## Y2CuO2Cl3 in P21/m, spin-paired calculation
r2SCAN+rVV10 results
V/N: 19.1 Å^3/atom

## MgO: MgO with 1 B, 1 O and 2 H added, and 2 Mg removed, in charge state −1, structure a627d6
PBEsol results
energy relative to the starting structure: -1.09 eV

## Σ3(112) grain boundary in vanadium with segregated boron
PBE results
GB energy: -0.401 J/m²
mean solute segregation energy: -0.748 eV per solute
segregation energy for the most loosely bound solute: -0.748 eV
expansion normal to the grain boundary: 0.391 angstrom

## TiNb5Ni2Si6 in Imm2
r2SCAN results
calculated Eg: 0.00 eV